LAK gives an O vacancy in a stack of monoclinic HfO2(010) between TiN(001) electrodes with 3.7 more O per nm² (7.0 Å from the electrode's outer plane at interface 1, in the monoclinic HfO2, at a site bonded to 4 Hf, 9.4×10¹³ per cm²) (remark: one site in one model; includes a wider rearrangement of the stack; a lone defect's would differ; not checked against measurements) a formation energy at the electrode's Fermi level (against O2 molecules) of 6.50 eV, a scavenging energy to move this site's O into the electrode (negative if favourable) (on an inner site of the electrode's N, which is pushed towards the interface or into it) of 7.76 eV, a scavenging energy to move this site's O into the electrode (negative if favourable) (in a vacancy of N that the electrode already has) of 2.31 eV and an energy to move this site's O to the nearer interface (negative if favourable) of 4.22 eV.